Simulation summary

Q: What does AM05 give for ScUS3 (Cmcm, #63)?
A: The density of states within about 0.4 eV of the Fermi level is 1.387 states/eV per atom, the spin polarisation near the Fermi level is 81.57 % and the largest spin moment on one atom is 2.237 μB.

Q: What does DFT-LDA give for As substituting for Si in Co2ZrSi2 (I4/mmm) (1 in 10)?
A: The density of states within about 0.4 eV of the Fermi level is 0.620 states/eV per atom.

Task: estimate the r2SCAN+D4 result for a neutral Al vacancy (site 5 of 5) in Al5BN3As3 (P3m1) (48-atom cell).
Answer: density of states within about 0.4 eV of the Fermi level 0.078 states/eV per atom

Task: estimate the r2SCAN+SOC result for Au3RuLa4 (Pmm2, #25).
Answer: density of states within about 0.4 eV of the Fermi level 0.688 states/eV per atom

Q: What does HSE12s give for tantalum incorporated on the niobium sublattice in D022 Pd3Nb (1/9 substitution)?
A: The density of states within about 0.4 eV of the Fermi level is 0.364 states/eV per atom.

Q: What does rVV10 give for tantalum incorporated on the zirconium sublattice in ZrI2Cl (Ama2, #40) (1/8 substitution) (remark: doubtful)?
A: The density of states within about 0.4 eV of the Fermi level is 0.566 states/eV per atom.

Task: estimate the OFR2 result for Nb3TiCN3 (Pm-3m, #221).
Answer: density of states within about 0.4 eV of the Fermi level 0.470 states/eV per atom

Q: What does optPBE-vdW give for indium incorporated on the gallium sublattice in GaPd2RhSc4 (R-3m, #166) (1/4 substitution)?
A: The density of states within about 0.4 eV of the Fermi level is 0.657 states/eV per atom.